DFT results

| formula | space group | method | result |
|---|---|---|---|
| InSbS | No. 12 | r2SCAN+rVV10 | 44 component of the elastic stiffness tensor in Voigt notation 20.3 GPa; 55 component of the elastic stiffness tensor in Voigt notation 7.8 GPa; 66 component of the elastic stiffness tensor in Voigt notation 5.9 GPa; 15 component of the elastic stiffness tensor in Voigt notation -0.1 GPa; 25 component of the elastic stiffness tensor in Voigt notation 5.1 GPa; 35 component of the elastic stiffness tensor in Voigt notation -3.8 GPa |
| Cs2LuP2S7 | No. 5 | hybrid DFT (HSE06) | theoretical min. direct gap 3.35 eV; theoretical band-gap energy (incl. SOC) 3.32 eV |